r2SCAN predicts that rhodium at the boron position in zinc-blende BN has a distance from the Rh atom to its nearest neighbour, N (charge -1) of 1.91 Å, a displacement of the Rh atom from the lattice site (charge -1) of 0.00 Å, a distance from the Rh atom to its nearest neighbour, N (charge -2) of 1.91 Å and a displacement of the Rh atom from the lattice site (charge -2) of 0.10 Å.